With DLPNO-CCSD(T)/CBS//B3LYP-D4 plus ωB97M-V/SMD solvation, we obtain for the aqueous cleavage of the Si-O bond of Si(OH)2(O⁻)-OSiH3 (a cluster model of SiO2 in an alkali) by acid hydrolysis with H3O⁺ (3 additional explicit H₂O, etchant at 1 mol L⁻¹, associative reaction path) (remark: this method missed its lab check) a Gibbs free energy barrier at 25 °C (largest rise from the reactants or any preceding minimum) of 83.0 kJ/mol and a log10 of the reaction rate per bond in 1/s from the Eyring equation at 25 °C with 1 M etchant of -1.8.
With ωB97M-V/C-PCM//B3LYP-D4, we obtain for the aqueous cleavage of the Si-Si bond of Si(OH)-Si across the dimer of a nine-atom cage cut from Si(100) and capped with H (a cluster model of silicon) by water (3 further explicit waters, in pure water, direct path with no adduct) (remark: this method missed its lab check; a lower path may exist) a Gibbs free energy barrier at 25 °C (largest rise from the reactants or any preceding minimum) of 83.4 kJ/mol and a decadic logarithm of the Eyring–Polanyi rate per bond in s⁻¹ at 25 °C in neat water of -1.8.
Calculations on the aqueous cleavage of the Si-O bond of Si(CH2Cl)(OH)2-OSiH3 (a cluster model of a low-k film or a silane's monolayer) by water (extra explicit H2O: 3, medium: pure water, mechanism: associative) with ωB97M-V/SMD//B3LYP-D4 (remark: this method missed its lab check) yield a Gibbs free energy barrier at 25 °C (largest rise from the reactants or any preceding minimum) of 92.2 kJ/mol and a decadic logarithm of the Eyring–Polanyi rate per bond in s⁻¹ at 25 °C in neat water of -3.4.
With ωB97M-V/C-PCM//B3LYP-D4, we obtain for the In–P bond-breaking reaction of the InP model cluster In(OH)2(H2O)-PH2 with AcOH in water (extra explicit waters: 3, etchant: 1 M, path: new group binds to the metal first) (remark: this method missed its lab check; the metal has fewer neighbors than in many solids, so may react far more easily than its film; the metal may hold too few waters; ωB97M-V's barriers on metals are below measured ones) a Gibbs free energy barrier at 25 °C (largest rise from the reactants or any preceding minimum) of 109.6 kJ/mol and a log10 of the reaction rate per bond in 1/s from the Eyring equation at 25 °C with 1 M etchant of -6.4.
With ωB97M-V/C-PCM//B3LYP-D4, we obtain for the aqueous cleavage of the Ge-Si bond of Ge(OH)2F-SiH3 (a cluster model of SiGe) by water (3 further explicit waters, in pure water, an alternative to the lowest path found, associative path) (remark: this method missed its lab check; the vibrations don't confirm a saddle; ωB97M-V's barriers for Ge and SiGe are far above those from measured etch rates) a Gibbs free energy barrier at 25 °C (largest rise from the reactants or any preceding minimum) of 200.3 kJ/mol.
Calculations on Ge–O bond breaking by HCl(aq) in the oxide of SiGe modeled as a Ge(OH)3-OSiH3 cluster (associative mechanism, 3 additional explicit waters, preformed etchant complex at 1 mol/L) with ωB97M-V/C-PCM//B3LYP-D4 (remark: this method missed its lab check) yield a Gibbs free energy barrier at 25 °C (largest rise from the reactants or any preceding minimum) of 27.3 kJ/mol and a common logarithm of the transition-state theory (TST) rate per bond per second with 1 molar pre-associated etchant at 25 °C of 8.0.
With ωB97M-V/C-PCM//B3LYP-D4, we obtain for the attack of H3PO4 in water that splits the Al–O bond of the anionic aluminum silicate model cluster [Al(OH)3–OSi(OH)3]⁻ (extra explicit waters: 3, etchant: 1 M, path: new group binds to the metal first) (remark: this method missed its lab check; the metal has fewer neighbors than in many solids, so may react far more easily than its film; the metal may hold too few waters; ωB97M-V's barriers on metals are below measured ones; forms with a further bridge, which can be much lower, were left out) a Gibbs free energy barrier at 25 °C (largest rise from the reactants or any preceding minimum) of 59.0 kJ/mol and a log10 of the reaction rate per bond in 1/s from the Eyring equation at 25 °C with 1 M etchant of 2.5.
Calculations on Si(OH)2F–CH3 + HF (aqueous Si–C cleavage, low-k organosilicate cluster model) (3 additional explicit H₂O, etchant at 1 mol L⁻¹, associative reaction path) with ωB97M-V/C-PCM//B3LYP-D4 (remark: this method missed its lab check) yield a Gibbs free energy barrier at 25 °C (largest rise from the reactants or any preceding minimum) of 158.7 kJ/mol and a log10 of the reaction rate per bond in 1/s from the Eyring equation at 25 °C with 1 M etchant of -15.0.
Calculations on the aqueous cleavage of the Ti-N bond of Ti(OOH)(OH)2-NHTi(OH)3 (a cluster model of titanium nitride in peroxide) by HF2⁻ (3 further explicit waters, etchant at 1 mol/L, a path on which the metal first binds the new group) with ωB97M-V/SMD//B3LYP-D4 (remark: this method missed its lab check; the metal has fewer neighbors than in many solids, so may react far more easily than its film; the metal may hold too few waters; ωB97M-V's barriers on metals are below measured ones; forms with a further bridge, which can be much lower, were left out) yield a Gibbs free energy barrier at 25 °C (largest rise from the reactants or any preceding minimum) of 23.5 kJ/mol and a log10 of the reaction rate per bond in 1/s from the Eyring equation at 25 °C with 1 M etchant of 8.7.
Calculations on HCl-mediated Si–O bond scission in the SiO2 model cluster Si(OSiH3)(OH)2-OSiH3 in water (associative mechanism, 3 additional explicit waters, preformed etchant complex at 1 mol/L) with ωB97M-V/SMD//B3LYP-D4 (remark: this method missed its lab check) yield a Gibbs free energy barrier at 25 °C (largest rise from the reactants or any preceding minimum) of 85.6 kJ/mol and a common logarithm of the transition-state theory (TST) rate per bond per second with 1 molar pre-associated etchant at 25 °C of -2.2.
With PBE0-D3(BJ)/SMD//B3LYP-D4, we obtain for the aqueous cleavage of the Si-O bond of Si(OSiH3)3-OSiH3 (a cluster model of SiO2) by HF2⁻ (3 further explicit waters, etchant at 1 mol/L, associative path) (remark: this method missed its lab check) a Gibbs free energy barrier at 25 °C (largest rise from the reactants or any preceding minimum) of 64.8 kJ/mol and a log10 of the reaction rate per bond in 1/s from the Eyring equation at 25 °C with 1 M etchant of 1.4.
With ωB97M-V/C-PCM//B3LYP-D4, we obtain for SiGe etching by aqueous HF2⁻ plus NH4⁺ (cluster Ge(SiH3)(OH)2-SiH3, Ge-Si bond broken) (associative mechanism, 3 additional explicit waters, preformed etchant complex at 1 mol/L) (remark: this method missed its lab check; ωB97M-V's barriers for Ge and SiGe are far above those from measured etch rates) a Gibbs free energy barrier at 25 °C (largest rise from the reactants or any preceding minimum) of 133.1 kJ/mol and a common logarithm of the transition-state theory (TST) rate per bond per second with 1 molar pre-associated etchant at 25 °C of -10.5.
With LC-ωPBE-D3(BJ)/SMD//B3LYP-D4, we obtain for H3O⁺-mediated Si–N hydrolysis in the SiN_x cluster model Si(NH2)2F-NHSiH3 in aqueous acid (1 further explicit water, etchant at 1 mol/L, an alternative to the lowest path found, associative path) (remark: this method missed its lab check; with so few waters the separated reactants lie too high, so the etchant seems too reactive; ωB97M-V's Si-N barriers are far below those from measured etch rates) a Gibbs free energy barrier at 25 °C (largest rise from the reactants or any preceding minimum) of 78.8 kJ/mol.
With LC-ωPBE-D3(BJ)/SMD//B3LYP-D4, we obtain for the aqueous cleavage of the Zr-O bond of Zr(OH)3-OSi(OH)3 (a cluster model of a silicate of Zr) by water (3 further explicit waters, in pure water, hydrolysis) (remark: this method missed its lab check; the metal has fewer neighbors than in many solids, so may react far more easily than its film; the metal may hold too few waters; ωB97M-V's barriers on metals are below measured ones; forms with a further bridge, which can be much lower, were left out) a Gibbs free energy barrier at 25 °C (largest rise from the reactants or any preceding minimum) of 49.9 kJ/mol and a decadic logarithm of the Eyring–Polanyi rate per bond in s⁻¹ at 25 °C in neat water of 4.0.
With ωB97M-V/SMD//B3LYP-D4, we obtain for the aqueous cleavage of the Si-H bond of Si(SiH3)(NH2)(OH)-H (a cluster model of silicon with nitrogen) by HF (3 additional explicit H₂O, etchant at 1 mol L⁻¹, associative reaction path) (remark: this method missed its lab check; probably overstates the barrier, as another protonated group would leave first) a maximum Gibbs energy rise from the reactants or any on- or off-path minimum to a later transition state at 25 °C of 97.7 kJ/mol, a log10 of the reaction rate per bond in 1/s from the Eyring equation at 25 °C with 1 M etchant of -4.3 and a base-10 logarithm of the second-order rate constant per bond in L/(mol·s) from the Eyring equation at 25 °C and infinite dilution of 2.8.
With ωB97M-V/SMD//B3LYP-D4, we obtain for the oxidation of the Ge–Si bond in Ge(OSiH3)2(SiH3)-SiH3 (a cluster model of native-oxide-covered SiGe) by aqueous H2O2 (alternative path (not the lowest found) via multi-step oxidation, 3 extra explicit waters, 1 M etchant) (remark: this method missed its lab check; ωB97M-V's barriers for Ge and SiGe are far above those from measured etch rates) a Gibbs free energy barrier at 25 °C (largest rise from the reactants or any preceding minimum) of 106.5 kJ/mol.